Simulation summary

Zn5Hg2SeTe6 in Imm2 by HSE06 -> computed smallest valence-to-conduction band gap at the same k-point 1.280 eV